Computed values

When ZrCuSn2 in P4/nmm is calculated with PET-OMat-S (machine-learned potential), the elastic constant C44 is 40.85 GPa, the polycrystalline Poisson's ratio ν (Hill average) is 0.300, the longitudinal sound velocity vl (polycrystalline) is 4.301 km/s, the isotropic aggregate VS is 2.298 km/s and the ΘD (elastic) is 279.8 K.
We ran PET-OMat-S (machine-learned potential) on MoSiC2 in R3m and found that its elastic constant C44 is 57.23 GPa.
We ran SevenNet-l3i5+D3(BJ) (machine-learned potential) on BiSbSeTe2 in R3m and found that its elastic constant C44 is 25.85 GPa.
When Ge5Si7 in R3 is calculated with MACE-MPA-0 (machine-learned potential), the elastic constant C44 is 41.82 GPa.
When TiSi6C7 in R3m is calculated with SevenNet-0+D3(BJ) (machine-learned potential), the elastic constant C44 is 63.21 GPa and the polycrystalline Poisson's ratio ν (Hill average) is 0.312.
When SnGeS4 in P3m1 is calculated with PET-OMat-S+D3(BJ) (machine-learned potential), the elastic constant C44 is 5.14 GPa and the polycrystalline Poisson's ratio ν (Hill average) is 0.298.
We ran MACE-MPA-0 (machine-learned potential) on Tl3GaAl4 in R-3m and found that its elastic constant C44 is 5.25 GPa, its maximum zone-centre phonon frequency ω_max of the modelled cell is 173.9 cm⁻¹, its polycrystalline Poisson's ratio ν (Hill average) is 0.422, its longitudinal sound velocity vl (polycrystalline) is 2.624 km/s, its isotropic aggregate VS is 0.962 km/s and its ΘD (elastic) is 114.4 K.
We ran PET-OMat-S (machine-learned potential) on Bi3FeNi2S8 in R-3m and found that its elastic constant C44 is 27.80 GPa, its maximum zone-centre phonon frequency ω_max of the modelled cell is 317.6 cm⁻¹ and its alloy formation enthalpy from the R-3m parent compounds Bi3Fe3S8 and Bi3Ni3S8 is -10.42 meV per atom.
When Ag2HgSiTe4 in I-42m is calculated with MACE-MPA-0 (machine-learned potential), the elastic constant C44 is 16.46 GPa, the polycrystalline Poisson's ratio ν (Hill average) is 0.349, the longitudinal sound velocity vl (polycrystalline) is 2.912 km/s, the isotropic aggregate VS is 1.401 km/s and the ΘD (elastic) is 146.5 K.
We ran SevenNet-0+D3(BJ) (machine-learned potential) on TlGaSSe in P3m1 and found that its elastic constant C44 is 7.18 GPa and its polycrystalline Poisson's ratio ν (Hill average) is 0.355.
When Sc2AlN3 in I4/mmm is calculated with MACE-MPA-0 (machine-learned potential), the elastic constant C44 is 164.4 GPa.
When Zn2SeTe in P3m1 is calculated with MACE-MPA-0 (machine-learned potential), the elastic constant C44 is 18.31 GPa.
We ran SevenNet-l3i5 (machine-learned potential) on GeSb2Se2Te2 in R-3m and found that its elastic constant C44 is 12.32 GPa, its polycrystalline Poisson's ratio ν (Hill average) is 0.384, its longitudinal sound velocity vl (polycrystalline) is 3.243 km/s, its isotropic aggregate VS is 1.407 km/s and its ΘD (elastic) is 156.1 K.
We ran PET-OMat-S (machine-learned potential) on Ga2Al3As3Sb2 in R3m and found that its elastic constant C44 is 29.32 GPa.
We ran PET-OMAD-S (machine-learned potential) on InGaSb2 in P3m1 and found that its elastic constant C44 is 18.67 GPa, its polycrystalline Poisson's ratio ν (Hill average) is 0.292, its empirically predicted hardness HV is 3.202 GPa, its longitudinal sound velocity vl (polycrystalline) is 3.577 km/s, its isotropic aggregate VS is 1.940 km/s and its ΘD (elastic) is 204.0 K.
We ran EAM (force field) on NiAgAl2 in R-3m (remark: doubtful: it relaxed to a cell whose proportions differ from the given one's by over 8%) and found that its elastic constant C44 is 27.50 GPa, its polycrystalline Poisson's ratio ν (Hill average) is 0.352, its longitudinal sound velocity vl (polycrystalline) is 5.032 km/s, its isotropic aggregate VS is 2.404 km/s and its ΘD (elastic) is 322.9 K.